scission of surface-bound CHC(C)O into surface-bound CCO and CH on Rh(211); harmonic transition-state theory on optB88-vdW//rev-vdW-DF2 (remark: the same calculation in rev-vdW-DF2 missed its lab check on barriers); log10 of the forward rate constant in s⁻¹ (200 °C): 3.0; log10 of the forward rate constant in s⁻¹ (300 °C): 4.9; log10 of the forward rate constant in s⁻¹ (400 °C): 6.2; log10 of the backward rate constant in s⁻¹ (300 °C, per site at unit coverages): 0.8